First-principles data

formula  symmetry  case  theory  remark  result
TbPtC2  Amm2  -  MS-B86bl  -  calculated band gap 0.00 eV
Ca₂Cu₃AlGa₄  #115  -  PBEsol  -  volume 17.7 Å³ per atom
MoSiC2  P-4m2  at 5 GPa  TPSS  -  density of states within about 0.2 eV of the Fermi level 0.709 states/eV per atom; mean Fermi velocity 3.772 10⁵ m/s
ZnSnH₆  #148  -  PET-MAD-S 1.6 (machine-learned potential)  doubtful  formation energy 0.29 eV per atom
C10H4F2O2S  Pnma  -  HSE06+D3  -  calculated smallest direct gap 4.672 eV
Ba₂CoZnSe₆  #225  -  MACE-MPA-0 (machine-learned potential)  -  volume 25.0 Å³ per atom
Au₃CuSn₃  #148  -  r2SCAN  -  volume 22.1 Å³ per atom
TiNb₃Co₇Cu  #160  -  PBEsol  -  volume 12.3 Å³ per atom
NbCu₂  #191  -  MACE-MPA-0 (machine-learned potential)  -  bulk modulus 181 GPa
Cr₇Ga₃  #12  +4.5% uniaxial deformation along [010]  PBEsol  doubtful  lattice constant a 12.70 Å; lattice constant b 4.189 Å; lattice constant c 5.020 Å; density 7.463 g/cm³; mean distance to the nearest neighbour 2.435 Å; shortest distance from Cr to its first shell of neighbours 2.365 Å
InSnSb  #8  -  PBEsol  -  lattice constant a 6.612 Å; lattice constant b 5.900 Å; lattice constant c 8.542 Å; density 7.288 g/cm³; mean distance to the nearest neighbour 3.002 Å; β of the conventional cell 103.7 °
Cs2CuAuCl2Br4  I4/mmm  -  HSE06  -  electron effective mass 0.58 electron masses
CdZn5Se4Te2  P31m  +1.6% biaxial strain in the (0001) plane, other dimensions held  GLLB-SC  -  hole mass (harmonic mean over directions) 0.276 m_e
Sc₃YSe₃S₃  #146  -  r2SCAN  -  volume 23.7 Å³ per atom
EuAgTeF  #129  -  mBEEF  -  volume 22.5 Å³ per atom
Nb₅W₄  #139  (001) biaxial strain, ε = -1%  LAK  -  density of states within about 0.2 eV of the Fermi level 0.776 states/eV per atom